Calculated properties

Mg2LaHgP3 (space group P63/mmc)
functional: GGA-PBEsol
remark: doubtful: the smearing may have much effect on the result; without LO-TO splitting
highest phonon wavenumber at q = 0 (without LO–TO splitting): 364 cm^-1

K2SrSnTe4 (space group I-42m)
functional: PET-MAD-S 1.6 (machine-learned potential)
elastic stiffness coefficient c44: 2.32 GPa
VRH Poisson's ratio: 0.365

Cu3AuZn4 (space group P4/mmm)
functional: r²SCAN+SOC
cell volume per atom: 13.2 A^3/atom

OsAlCl6 (space group R-3m)
functional: r2SCAN meta-GGA
remark: not the ground state
maximum spin magnetic moment on a single atom: 0.696 Bohr magnetons

Ba2Ca2SiGeS8 (space group Pm)
functional: r2SCAN meta-GGA
remark: without LO-TO splitting
highest phonon wavenumber at q = 0 (without LO–TO splitting): 553 cm^-1

Hf2RuSi2 (space group Immm)
functional: GGA-PBEsol
minimum optical phonon frequency ω_min at the Γ point (imaginary modes negative): 126.2 cm^-1

CsGeF3 (space group R3c)
functional: GGA-PBEsol
orientationally averaged effective hole mass (harmonic average): 1.276 mₑ
G_Hill: 4.12 GPa
aggregate Young's modulus Y (VRH): 10.95 GPa
elastic stiffness coefficient c11: 15.87 GPa
elastic stiffness coefficient c12: 9.22 GPa

Rb2PdCuF6 (space group Fm-3m)
functional: PBEsol+DMFT
maximum long-time d-shell magnetic moment in the paramagnetic phase: 1.829 Bohr magnetons
largest instantaneous d-shell magnetic moment: 1.871 Bohr magnetons